Calculated properties

[DFT-HSE06] diamond cubic Si (Fd-3m), Na on Si's site: distance from the Na atom to its nearest neighbour, Si (charge +2) = 2.74 Å, displacement of the Na atom from the lattice site (charge +2) = 0.42 Å